Relaxed structures from a DFT study of a Si vacancy near the interface of HfO2/SiO2 on Si0.75Ge0.25(001) strained to Si

They can include metastable forms and reference structures, such as a clean host or a free molecule. Learned potentials proposed many of the starting structures, and made any amorphous part.

A periodic cell (Ge22H4Hf33O130Si99, charge -2), relaxed in r2SCAN:
288
Lattice="10.8885 0 0 0 10.8885 0 1.0626 -0.3853 38.1647" pbc="T T T"
O 2.848 2.722 0.011
O 8.593 8.09 0.194
Si 9.438 9.492 0.197
Si 1.652 1.631 0.288
Si 3.995 3.869 0.258
Si 3.968 9.048 0.274
Si 7.431 1.849 0.522
Si 9.161 3.537 0.528
Si 7.404 6.998 0.478
Si 2.281 7.433 0.573
O 10.896 9.365 0.878
Ge 2.732 10.698 1.483
Si 5.622 2.778 1.637
Ge 5.637 8.062 1.635
Si 8.346 0.07 1.665
Ge 0.092 2.618 1.738
Si 3.018 5.496 1.651
Ge 8.507 5.42 1.82
Si 1.019 8.877 2.213
Si 4.234 1.231 2.842
Ge 1.516 4.138 2.986
Si 10.063 6.937 2.998
Ge 6.98 9.526 3.008
Si 6.997 4.061 3.108
Si 4.375 6.678 3.136
Si 9.754 1.176 3.155
Si 2.777 8.102 4.154
Si 0.254 10.49 4.159
Ge 2.895 2.597 4.288
Ge 8.403 8.044 4.345
Si 8.353 2.615 4.403
Si 5.539 10.836 4.354
Si 5.676 5.341 4.519
Si 0.18 5.427 4.458
Si 1.515 1.119 5.607
Si 6.954 1.26 5.705
Si 4.242 3.959 5.733
Si 1.624 6.743 5.705
Si 4.179 9.388 5.654
Si 9.748 9.434 5.712
Si 9.728 3.985 5.767
Si 7.031 6.729 5.813
Si 0.206 2.546 7.053
Ge 5.599 2.6 7.11
Ge 2.912 5.355 7.125
Ge 11.076 8.034 7.094
Si 5.604 8.097 7.099
Si 2.922 10.803 7.068
Ge 8.35 10.785 7.085
Si 8.405 5.369 7.153
Si 4.256 1.241 8.516
Si 9.724 1.261 8.48
Si 1.531 3.95 8.467
Ge 6.979 4.017 8.505
Si 4.307 6.71 8.508
Si 6.981 9.427 8.498
Ge 1.548 9.46 8.489
Si 9.732 6.703 8.554
Si 5.67 -0.079 9.881
Ge 8.351 2.602 9.906
Si 2.934 2.674 9.852
Si 11.097 5.324 9.886
Si 5.623 5.371 9.914
Ge 2.947 8.075 9.909
Si 8.348 8.086 9.892
Si 11.023 10.784 9.87
Si 1.539 1.289 11.099
Si 9.695 4.017 11.244
Si 4.356 9.461 11.25
Si 6.986 1.244 11.349
Si 4.294 4.011 11.314
Si 1.553 6.697 11.28
Si 6.98 6.733 11.253
Si 9.681 9.445 11.314
Ge 2.946 0.008 12.484
Ge 11.05 2.566 12.513
Si 11.088 8.081 12.641
Si 5.653 2.639 12.724
Si 2.972 5.44 12.67
Ge 8.333 5.386 12.662
Ge 5.672 8.097 12.714
Si 8.328 -0.113 12.763
Ge 1.553 3.985 13.858
Si 1.628 9.502 13.859
Si 4.278 1.248 14.048
Si 9.754 1.237 14.044
Si 6.974 4.017 14.134
Si 9.737 6.764 14.055
Si 4.226 6.824 14.165
Ge 7.025 9.436 14.315
Si 2.637 2.425 15.209
Si 10.911 5.128 15.205
Si 0.539 0.104 15.277
Si 8.704 2.894 15.301
Si 3.251 8.693 15.338
Si 5.841 5.685 15.424
Si 5.048 10.334 15.371
Si 8.249 7.758 15.602
O 1.57 1.296 15.738
O 9.811 4.023 15.801
O 7.07 6.665 15.893
H 0.784 5.732 16.323
O 3.063 3.229 16.568
O 8.179 2.145 16.67
O 11.186 10.197 16.711
H 5.281 -0.131 16.785
O 2.486 8.613 16.84
O 5.119 5.352 16.863
O 8.893 8.014 17.115
Si 1.279 9.323 17.676
Si 2.607 3.328 18.108
O 6.509 3.537 18.081
Si 7.882 2.685 18.157
O 10.036 5.87 18.184
O 1.089 3.937 18.255
Si 5.325 4.62 18.271
Si 9.789 7.464 18.351
O 11.224 8.208 18.385
O 9.252 3.42 18.672
O 2.684 1.857 18.756
O 3.844 4.161 18.788
Si 10.521 4.451 18.812
O 1.939 10.224 18.863
O 7.468 1.479 19.132
O 5.932 5.558 19.458
Si 2.053 0.721 19.693
O 9.021 7.73 19.798
O 11.445 1.259 20.067
O 6.663 10.077 20.174
Si 7.53 0.554 20.435
O 10.739 4.705 20.392
O 9.119 0.257 20.659
Si 6.387 5.192 20.968
O 2.907 0.561 21.058
Si 10.391 1.038 21.245
O 7.835 4.544 21.255
Si 9.211 7.996 21.387
Hf 6.001 8.804 21.497
O 5.29 4.167 21.625
O 6.384 6.667 21.673
O 7.059 1.24 21.814
O 10.374 8.963 21.768
O 3.259 5.773 21.856
Hf 9.726 4.476 21.997
O 10.039 2.428 22.085
O 4.143 8.249 22.055
O 9.335 6.589 22.25
O 7.868 8.572 22.22
O 2.854 3.158 22.347
O 1.55 7.705 22.347
Si 3.895 4.378 22.38
O 11.052 0.296 22.529
Si 3.018 7.202 22.558
O 5.403 10.291 22.758
Hf 3.142 1.052 22.959
O 11.294 4.83 23.326
Hf 0.694 9.252 23.31
Hf 7.59 6.654 23.501
O 2.588 9.969 23.475
Hf 6.58 0.878 23.706
O 4.903 1.979 23.747
O 1.596 1.837 23.921
O 3.845 4.613 24.039
O 6.47 5.036 24.001
Hf 10.442 1.567 24.15
O 8.863 4.892 24.133
O 8.413 2.006 24.182
O 3.357 7.228 24.232
O 5.885 7.645 24.201
Hf 4.445 9.221 24.309
Hf 1.843 3.852 24.365
O 11.466 7.858 24.849
Hf 10.434 6.063 24.913
O 10.639 10.629 24.921
O 8.731 7.483 24.954
O 6.219 10.185 25.077
O 3.715 0.371 25.226
Hf 7.504 3.637 25.19
Hf 5.04 5.954 25.172
O 11.009 3.1 25.448
O 1.386 5.513 25.646
O 6.581 1.711 25.713
Hf 4.541 2.235 25.885
O 2.721 3.047 26.096
O 5.59 4.045 26.112
Hf 2.165 7.346 26.207
O 3.72 8.807 26.21
O 6.698 6.325 26.496
O 3.768 6.058 26.704
O 8.603 9.82 26.699
O 9.803 6.052 26.787
Hf 6.819 -0.189 26.941
O 1.457 0.818 27.026
Hf 8.308 7.634 26.957
O 1.289 9.163 27.047
Hf 10.525 10.462 26.981
O 8.002 3.814 27.074
Hf 3.019 10.516 27.078
O 9.927 1.496 27.218
Hf 0.958 2.762 27.372
O 4.691 0.942 27.518
O 6.495 8.871 27.728
Hf 6.518 4.974 28.072
O 9.981 8.007 28.195
O 1.964 6.962 28.262
O 7.267 1.204 28.36
O 10.396 3.975 28.371
O 2.25 3.865 28.521
Hf 8.884 2.554 28.556
O 4.916 3.747 28.647
Hf 3.392 5.532 28.727
O 8.034 6.236 28.713
Hf 9.966 5.911 28.943
O 5.245 6.451 29.032
O 2.777 9.79 29.041
O 10.629 10.392 29.054
Hf 0.842 8.568 29.169
Hf 5.608 1.958 29.396
O 0.939 1.941 29.511
O 7.32 3.545 29.579
Hf 5.777 8.39 29.566
O 5.434 10.567 29.832
O 3.738 1.594 30.063
O 11.088 6.988 30.284
O 9.299 1.954 30.438
Hf 2.358 3.051 30.421
O 7.39 8.245 30.537
O 2.912 5.176 30.608
Hf 3.628 10.445 30.686
Hf 10.914 0.557 30.763
O 9.565 4.749 30.905
O 4.408 8.541 31.039
O 0.916 9.419 31.066
O 5.844 2.609 31.406
Hf 7.943 3.324 31.588
O 1.958 0.937 31.741
O 1.057 3.738 31.868
Si 10.586 4.571 32.143
Si 7.732 8.44 32.108
O 3.495 3.451 32.291
O 7.076 5 32.264
O 9.19 7.863 32.34
Hf 11.185 7.931 32.35
O 9.885 0.176 32.434
O 2.411 7.268 32.459
O 7.492 9.992 32.457
O 7.786 1.747 32.749
Si 4.842 2.674 32.702
Hf 2.531 5.254 32.772
O 11.256 5.867 32.83
O 3.212 9.911 32.813
O 6.515 7.644 32.931
O 4.278 1.17 33.008
Si 8.408 0.303 33.082
Si 2.757 0.546 33.137
Hf 4.08 8.036 33.134
O 9.721 3.649 33.2
O 4.73 6.019 33.157
Si 6.384 5.995 33.305
O 5.452 3.385 34.026
O 11.129 8.86 34.072
O 1.909 0.835 34.43
O 8.249 0.127 34.691
O 2.512 5.431 34.725
O 7.186 5.892 34.711
Si 9.967 3.487 34.885
O 3.428 7.86 34.976
O 11.508 2.943 35.154
O 3.463 2.607 35.422
O 8.758 2.565 35.381
O 9.664 4.983 35.382
O 9.232 7.544 35.351
Si 10.689 8.289 35.529
O 6.17 1.604 35.638
Si 1.941 2 35.581
Si 5.095 2.846 35.56
Si 7.784 1.292 35.724
Si 8.517 6.122 35.651
Si 2.468 6.737 35.721
O 11.804 7.168 35.847
O 10.653 9.386 36.727
O 5.416 3.831 36.802
O 1.849 1.274 37
H 5.513 8.858 37.036
O 8.112 0.821 37.204
O 7.999 6.031 37.166
O 2.911 6.449 37.23
H 10.657 3.54 37.328

A periodic cell (Ge22H4Hf33O130Si99, charge +1, net moment 1 μB), relaxed in r2SCAN:
288
Lattice="10.8885 0 0 0 10.8885 0 1.0626 -0.3853 38.1647" pbc="T T T"
O 2.861 2.7 0.082
O 8.268 8.199 0.131
Si 4.013 3.857 0.22
Si 1.574 1.727 0.315
Si 9.154 3.584 0.44
Si 7.157 6.978 0.374
Si 3.411 8.882 0.412
Si 7.487 1.859 0.452
Si 1.777 7.076 0.634
O 0.294 7.236 1.441
Ge 5.412 8.1 1.53
Ge 2.744 10.865 1.513
Si 5.676 2.798 1.597
Si 8.401 0.137 1.741
Ge 0.063 2.756 1.75
Si 3.018 5.431 1.689
Ge 8.373 5.432 1.679
Si 10.115 6.745 2.678
Si 4.324 1.292 2.871
Ge 6.938 9.51 2.892
Ge 1.599 4.098 3.05
Si 6.981 4.11 3.098
Si 4.337 6.722 3.131
Si 9.82 1.302 3.199
Si 1.608 9.649 3.205
Ge 8.58 8.134 4.125
Si 5.638 0 4.348
Ge 2.999 2.639 4.355
Si 8.369 2.717 4.415
Si 0.267 5.498 4.387
Si 2.967 8.171 4.408
Si 5.712 5.446 4.511
Si 0.267 0.004 4.587
Si 6.999 1.346 5.724
Si 9.776 4.107 5.749
Si 7.169 6.833 5.718
Si 9.731 9.493 5.748
Si 4.307 4.065 5.763
Si 1.598 6.829 5.756
Si 4.343 9.526 5.784
Si 1.643 1.385 5.869
Ge 8.371 -0.014 7.122
Ge 5.644 2.686 7.137
Ge 2.953 5.454 7.141
Si 8.452 5.469 7.141
Ge 11.083 8.129 7.146
Si 5.764 8.176 7.118
Si 3.007 0.01 7.183
Si 0.253 2.767 7.167
Si 9.774 1.363 8.497
Ge 7.038 4.106 8.512
Si 4.389 6.801 8.497
Ge 1.593 9.538 8.532
Si 4.328 1.351 8.592
Si 1.589 4.113 8.561
Si 9.756 6.784 8.592
Si 7.047 9.523 8.563
Si 5.724 0.01 9.934
Si 11.069 -0.009 9.893
Ge 8.396 2.688 9.928
Si 2.983 2.779 9.9
Si 5.673 5.451 9.925
Ge 3.014 8.148 9.921
Si 8.399 8.171 9.939
Si 11.133 5.446 9.951
Si 1.582 1.381 11.125
Si 4.347 4.102 11.348
Si 9.735 4.1 11.275
Si 1.608 6.797 11.317
Si 7.017 6.814 11.278
Si 4.4 9.543 11.278
Si 9.732 9.534 11.344
Si 7.038 1.332 11.385
Ge 2.986 0.089 12.502
Ge 11.083 2.643 12.54
Si 3.011 5.518 12.698
Ge 8.364 5.46 12.687
Ge 5.708 8.171 12.741
Si 11.136 8.17 12.67
Si 8.368 -0.038 12.79
Si 5.694 2.717 12.754
Ge 1.591 4.059 13.876
Si 1.673 9.583 13.873
Si 4.314 1.318 14.07
Si 9.792 1.306 14.063
Si 9.776 6.837 14.068
Si 7.011 4.09 14.156
Si 4.262 6.898 14.185
Ge 7.059 9.508 14.339
Si 2.664 2.49 15.229
Si 10.947 5.199 15.229
Si 0.567 0.161 15.295
Si 8.734 2.956 15.321
Si 5.863 5.743 15.447
Si 3.28 8.758 15.357
Si 5.081 10.404 15.396
Si 8.281 7.821 15.621
O 1.595 1.358 15.73
O 9.844 4.088 15.789
O 7.094 6.733 15.87
H 0.828 5.807 16.334
O 3.075 3.296 16.574
O 8.191 2.184 16.654
O 11.204 10.228 16.697
H 5.329 -0.049 16.8
O 2.491 8.639 16.823
O 5.137 5.401 16.866
O 8.918 8.066 17.117
Si 1.288 9.35 17.68
O 6.482 3.534 18.038
Si 2.6 3.372 18.121
Si 7.869 2.704 18.156
O 1.076 3.968 18.233
O 10.044 5.898 18.153
Si 5.325 4.639 18.273
Si 9.8 7.487 18.364
O 11.234 8.237 18.378
O 9.233 3.459 18.647
O 2.685 1.893 18.74
O 3.836 4.211 18.785
Si 10.51 4.48 18.809
O 1.968 10.258 18.832
O 7.464 1.484 19.11
O 5.956 5.559 19.448
Si 2.062 0.75 19.681
O 9.016 7.729 19.791
O 0.557 1.267 20.039
O 6.661 10.067 20.137
Si 7.528 0.541 20.409
O 10.724 4.726 20.382
O 9.121 0.249 20.612
O 2.919 0.566 21.033
Si 6.375 5.176 20.968
Si 10.389 1.027 21.214
O 7.82 4.523 21.248
Si 9.19 7.984 21.389
Hf 5.987 8.793 21.462
O 5.27 4.146 21.599
O 6.363 6.649 21.671
O 7.059 1.216 21.793
O 3.242 5.748 21.836
O 10.351 8.953 21.757
Hf 9.709 4.46 21.988
O 10.026 2.412 22.058
O 4.14 8.223 22.067
O 9.313 6.574 22.244
O 7.841 8.559 22.206
O 2.831 3.136 22.327
O 1.539 7.69 22.316
Si 3.876 4.353 22.36
O 11.056 0.283 22.494
Si 3.001 7.174 22.541
O 5.393 10.265 22.729
Hf 3.123 1.032 22.944
O 11.277 4.812 23.312
Hf 0.684 9.23 23.286
Hf 7.56 6.625 23.49
O 2.576 9.95 23.452
Hf 6.563 0.85 23.681
O 4.883 1.95 23.731
O 1.579 1.816 23.91
O 3.828 4.58 24.022
O 6.449 5 23.997
Hf 10.422 1.543 24.111
O 8.842 4.86 24.112
O 8.393 1.981 24.164
O 3.329 7.19 24.218
O 5.864 7.603 24.212
Hf 1.827 3.829 24.343
Hf 4.43 9.183 24.278
O 11.446 7.826 24.823
Hf 10.411 6.033 24.89
O 8.705 7.447 24.946
O 10.617 10.605 24.888
O 6.199 10.15 25.046
O 3.693 0.343 25.217
Hf 7.488 3.603 25.176
Hf 5.016 5.917 25.161
O 10.98 3.072 25.425
O 1.357 5.479 25.636
O 6.558 1.673 25.698
Hf 4.518 2.205 25.864
O 2.694 3.017 26.08
O 5.569 4.009 26.113
Hf 2.142 7.312 26.174
O 3.695 8.774 26.184
O 6.669 6.28 26.499
O 3.74 6.016 26.696
O 8.583 9.768 26.676
O 9.762 5.993 26.767
Hf 6.805 -0.24 26.904
Hf 8.272 7.586 26.937
Hf 10.501 10.426 26.936
O 1.43 0.78 27.02
O 1.258 9.123 27.022
Hf 3.001 10.482 27.048
O 7.969 3.76 27.074
O 9.897 1.453 27.192
Hf 0.921 2.722 27.324
O 4.655 0.914 27.514
O 6.467 8.828 27.715
Hf 6.476 4.92 28.059
O 1.918 6.907 28.239
O 9.95 7.943 28.177
O 7.23 1.135 28.349
O 10.36 3.91 28.364
Hf 8.843 2.493 28.526
O 2.205 3.809 28.512
O 4.866 3.694 28.651
Hf 3.35 5.482 28.695
O 8.001 6.166 28.714
Hf 9.93 5.851 28.893
O 5.197 6.402 29.028
O 2.754 9.716 29.012
O 10.595 10.338 29.027
Hf 0.813 8.518 29.114
Hf 5.557 1.884 29.356
O 0.897 1.881 29.526
Hf 5.73 8.344 29.539
O 7.266 3.463 29.565
O 5.368 10.493 29.822
O 3.694 1.519 30.076
O 11.043 6.937 30.269
O 9.241 1.876 30.431
Hf 2.326 2.985 30.389
O 7.348 8.214 30.516
O 2.86 5.129 30.599
Hf 10.868 0.494 30.73
Hf 3.562 10.367 30.668
O 9.518 4.655 30.91
O 0.913 9.358 31.028
O 4.372 8.475 31.059
O 5.82 2.493 31.403
Hf 7.899 3.233 31.541
O 1.914 0.861 31.767
O 1.037 3.672 31.87
Si 10.553 4.492 32.127
Si 7.68 8.389 32.083
O 7.015 4.916 32.208
Hf 11.134 7.841 32.232
O 3.478 3.389 32.28
O 9.138 7.815 32.342
O 9.85 0.089 32.425
O 2.36 7.206 32.455
O 7.433 9.933 32.482
Si 4.811 2.59 32.68
Hf 2.491 5.183 32.706
O 7.774 1.701 32.798
O 11.206 5.802 32.807
O 6.466 7.572 32.902
O 3.176 9.838 32.853
Si 8.379 0.238 33.065
Si 2.718 0.472 33.145
O 4.232 1.115 33.067
O 4.674 5.941 33.144
Hf 4.025 7.968 33.108
O 9.718 3.576 33.223
Si 6.328 5.923 33.229
O 5.434 3.3 34.017
O 11.131 8.763 34.009
O 1.897 0.763 34.471
O 7.152 5.798 34.638
O 8.244 0.054 34.699
O 2.401 5.326 34.703
Si 9.96 3.425 34.868
O 3.396 7.728 35.013
O 11.493 2.886 35.2
O 9.19 7.466 35.341
O 8.778 2.5 35.448
O 9.633 4.911 35.415
Si 10.657 8.187 35.407
O 3.46 2.542 35.491
Si 5.091 2.79 35.535
Si 1.932 1.951 35.574
Si 8.459 6.034 35.567
Si 7.793 1.227 35.706
O 6.185 1.569 35.715
Si 2.401 6.615 35.685
O 11.769 7.158 35.938
O 10.546 9.374 36.6
O 5.394 3.801 36.788
O 1.825 1.256 37.04
O 7.868 5.981 37.08
H 4.76 8.68 37.128
O 8.151 0.714 37.206
O 2.769 6.213 37.235
H 10.77 3.586 37.296
Si 10.009 9.233 38.094

A periodic cell (Ge22H4Hf33O130Si99, charge +2), relaxed in r2SCAN:
288
Lattice="10.8885 0 0 0 10.8885 0 1.0626 -0.3853 38.1647" pbc="T T T"
O 2.855 2.763 0.098
Si 4.011 3.914 0.208
O 8.432 8.126 0.182
Si 3.91 9.077 0.242
Si 1.628 1.714 0.281
Si 7.461 1.836 0.444
Si 7.255 6.965 0.4
Si 9.188 3.509 0.461
Si 2.209 7.455 0.521
Ge 2.889 10.87 1.424
Si 5.65 2.786 1.582
Si 3.017 5.549 1.621
Ge 5.579 8.093 1.611
O 1.121 8.238 1.577
Si 8.398 0.116 1.722
Ge 8.339 5.329 1.688
Ge 0.103 2.692 1.751
Si 1.655 9.327 2.786
Si 4.308 1.313 2.873
Ge 1.561 4.179 2.972
Ge 6.966 9.54 2.962
Si 6.955 4.005 3.133
Si 4.391 6.685 3.124
Si 9.84 1.23 3.176
Si 9.606 6.528 3.245
Ge 2.937 2.659 4.305
Si 2.973 8.111 4.347
Si 0.296 10.628 4.335
Si 5.601 0.003 4.364
Si 8.382 2.624 4.425
Ge 8.365 8.154 4.393
Si 0.238 5.391 4.517
Si 5.695 5.367 4.522
Si 1.608 1.216 5.707
Si 6.996 1.288 5.747
Si 4.275 3.998 5.766
Si 9.748 3.966 5.829
Si 1.611 6.796 5.759
Si 9.785 9.448 5.781
Si 4.312 9.472 5.759
Si 7.052 6.724 5.851
Ge 8.384 -0.071 7.134
Si 2.985 -0.04 7.142
Si 0.25 2.581 7.136
Ge 5.633 2.636 7.143
Ge 2.938 5.391 7.148
Si 8.441 5.385 7.189
Ge 0.212 8.065 7.179
Si 5.674 8.124 7.171
Si 9.755 1.284 8.537
Si 1.569 4.001 8.52
Ge 7.009 4.041 8.547
Si 4.335 6.738 8.539
Ge 1.59 9.502 8.539
Si 4.306 1.288 8.575
Si 9.751 6.72 8.606
Si 7.034 9.457 8.559
Si 11.054 -0.077 9.921
Si 5.708 -0.047 9.926
Si 2.973 2.716 9.896
Si 11.123 5.351 9.936
Si 8.385 8.107 9.948
Ge 8.38 2.628 9.953
Si 5.65 5.398 9.952
Ge 2.983 8.105 9.951
Si 1.571 1.327 11.132
Si 9.719 4.045 11.288
Si 1.582 6.725 11.312
Si 7.002 6.76 11.292
Si 4.392 9.491 11.284
Si 7.017 1.269 11.393
Si 4.327 4.039 11.358
Si 9.714 9.468 11.36
Ge 2.974 0.037 12.516
Ge 11.073 2.588 12.553
Ge 8.352 5.404 12.707
Si 2.997 5.467 12.702
Si 11.12 8.101 12.678
Si 8.352 -0.094 12.8
Si 5.681 2.663 12.766
Ge 5.699 8.125 12.755
Ge 1.573 4.016 13.879
Si 1.655 9.527 13.876
Si 4.301 1.27 14.08
Si 9.775 1.256 14.068
Si 9.76 6.787 14.081
Si 6.992 4.038 14.173
Si 4.242 6.857 14.186
Ge 7.045 9.461 14.353
Si 2.65 2.452 15.239
Si 10.938 5.153 15.244
Si 0.552 0.113 15.304
Si 8.723 2.904 15.339
Si 3.264 8.717 15.372
Si 5.069 10.362 15.411
Si 5.842 5.705 15.459
Si 8.272 7.776 15.636
O 1.58 1.314 15.716
O 9.835 4.039 15.785
O 7.085 6.685 15.862
H 0.825 5.764 16.341
O 3.058 3.269 16.571
O 8.195 2.134 16.672
O 11.195 10.189 16.703
H 5.322 -0.092 16.813
O 2.483 8.611 16.835
O 5.098 5.399 16.87
O 8.909 8.035 17.119
Si 1.28 9.322 17.702
O 6.505 3.564 17.979
Si 2.598 3.344 18.128
O 10.036 5.871 18.142
Si 7.865 2.699 18.163
O 1.078 3.95 18.236
Si 5.324 4.63 18.275
Si 9.791 7.457 18.374
O 11.227 8.203 18.382
O 9.24 3.435 18.647
O 2.682 1.858 18.723
O 3.843 4.173 18.783
Si 10.511 4.462 18.819
O 1.954 10.237 18.846
O 7.406 1.514 19.131
O 5.951 5.549 19.446
Si 2.058 0.736 19.692
O 9.006 7.711 19.791
O 0.559 1.27 20.041
O 6.655 10.076 20.139
Si 7.516 0.552 20.416
O 10.724 4.73 20.383
O 9.116 0.275 20.58
O 2.918 0.566 21.039
Si 6.376 5.189 20.972
Si 10.378 1.042 21.209
O 7.823 4.538 21.242
Si 9.192 7.994 21.387
Hf 5.985 8.81 21.476
O 5.274 4.16 21.605
O 6.366 6.666 21.663
O 10.36 8.966 21.728
O 7.069 1.221 21.806
O 3.247 5.763 21.839
Hf 9.707 4.475 21.996
O 10.021 2.428 22.051
O 4.135 8.242 22.059
O 9.318 6.59 22.248
O 7.848 8.575 22.204
O 2.836 3.151 22.328
O 1.537 7.703 22.315
Si 3.88 4.368 22.366
O 11.031 0.295 22.494
Si 3 7.191 22.54
O 5.385 10.289 22.735
Hf 3.128 1.05 22.951
O 11.277 4.831 23.31
Hf 0.68 9.247 23.278
Hf 7.562 6.649 23.491
O 2.568 9.967 23.453
Hf 6.563 0.87 23.691
O 4.888 1.978 23.731
O 1.575 1.834 23.904
O 3.829 4.597 24.028
O 6.448 5.027 23.997
Hf 10.42 1.564 24.112
O 8.843 4.882 24.111
O 8.393 2.007 24.166
O 3.33 7.211 24.218
O 5.863 7.631 24.199
Hf 1.824 3.849 24.343
Hf 4.425 9.205 24.279
O 11.445 7.85 24.82
Hf 10.414 6.058 24.888
O 8.707 7.475 24.942
O 10.617 10.628 24.889
O 6.192 10.174 25.054
O 3.689 0.375 25.206
Hf 7.489 3.629 25.175
Hf 5.014 5.945 25.16
O 10.982 3.096 25.425
O 1.358 5.504 25.633
O 6.559 1.7 25.702
Hf 4.518 2.241 25.86
O 2.692 3.044 26.084
O 5.57 4.04 26.116
Hf 2.139 7.34 26.173
O 3.693 8.802 26.183
O 6.669 6.316 26.495
O 3.741 6.048 26.7
O 8.582 9.803 26.674
O 9.767 6.029 26.766
Hf 6.805 -0.204 26.907
Hf 8.275 7.621 26.931
Hf 10.5 10.46 26.934
O 1.427 0.815 27.022
O 1.256 9.155 27.017
Hf 2.998 10.517 27.036
O 7.971 3.797 27.072
O 9.897 1.488 27.193
Hf 0.924 2.758 27.327
O 4.65 0.952 27.509
O 6.472 8.859 27.709
Hf 6.478 4.96 28.055
O 1.913 6.939 28.239
O 9.954 7.98 28.174
O 7.23 1.175 28.35
O 10.361 3.949 28.367
Hf 8.844 2.531 28.521
O 2.207 3.851 28.52
O 4.868 3.736 28.655
Hf 3.352 5.522 28.701
O 8.006 6.202 28.71
Hf 9.935 5.892 28.888
O 5.201 6.441 29.028
O 2.753 9.753 29
O 10.597 10.375 29.027
Hf 0.817 8.558 29.108
Hf 5.56 1.929 29.351
O 0.902 1.925 29.528
Hf 5.74 8.38 29.529
O 7.271 3.508 29.566
O 5.37 10.531 29.811
O 3.701 1.565 30.081
O 11.044 6.981 30.274
O 9.242 1.918 30.431
Hf 2.329 3.029 30.398
O 7.355 8.247 30.512
O 2.864 5.177 30.613
Hf 3.562 10.411 30.648
Hf 10.871 0.538 30.723
O 9.529 4.695 30.928
O 4.374 8.514 31.043
O 0.927 9.403 31.024
O 5.83 2.538 31.403
Hf 7.908 3.277 31.534
O 1.92 0.918 31.763
O 1.051 3.718 31.889
Si 10.567 4.537 32.142
Si 7.692 8.432 32.076
O 7.035 4.959 32.233
Hf 11.144 7.885 32.219
O 3.489 3.442 32.291
O 9.147 7.856 32.343
O 9.859 0.136 32.422
O 2.369 7.257 32.46
O 7.441 9.979 32.465
Si 4.823 2.64 32.678
Hf 2.506 5.236 32.719
O 7.784 1.751 32.808
O 11.22 5.848 32.827
O 3.193 9.894 32.827
O 6.48 7.619 32.907
Si 8.386 0.282 33.051
Si 2.731 0.525 33.132
O 4.243 1.172 33.086
Hf 4.05 8.027 33.073
O 9.737 3.617 33.242
O 4.686 5.995 33.151
Si 6.339 5.971 33.239
O 5.448 3.352 34.018
O 11.113 8.831 33.995
O 1.907 0.812 34.462
O 8.248 0.086 34.688
O 2.458 5.425 34.736
O 7.146 5.846 34.667
Si 9.972 3.462 34.879
O 3.415 7.868 34.992
O 11.509 2.935 35.231
O 9.634 4.942 35.441
O 9.187 7.506 35.358
Si 10.65 8.234 35.383
O 8.803 2.525 35.473
O 3.473 2.59 35.507
Si 5.105 2.835 35.525
Si 1.948 1.991 35.566
Si 8.465 6.07 35.577
Si 7.8 1.258 35.691
O 6.196 1.616 35.72
Si 2.432 6.754 35.66
O 11.772 7.216 35.903
O 10.533 9.407 36.605
O 5.409 3.845 36.787
O 1.85 1.275 37.031
H 5.447 8.927 37.02
O 7.901 6.016 37.112
O 8.14 0.718 37.193
O 2.814 6.499 37.245
H 10.748 3.614 37.331
Si 10.048 9.207 38.099
